Task: estimate the rev-vdW-DF2 result for the reaction HfCp(NH)Cl2* → HfCp(NH)Cl* + Cl* on Hf/N-terminated HfN(100).
Answer: transition-state Hf–Cl bond length for the bond being broken 3.41 Å, abs(ν_imag) at the TS, rigid slab 28 cm^-1, net QTAIM charge on the adsorbate in the transition state -1.18 e and ΔE_ZPE‡ for the forward reaction 0.00 eV